Calculated properties

At the HSE06 hybrid DFT level, PdCu3N in Pm-3m (remark: doubtful: the k-points may have missed a band edge, or a crossing of bands) shows an electronic DOS in a window of about ±0.4 eV centered on the Fermi energy of 0.050 states/eV per atom.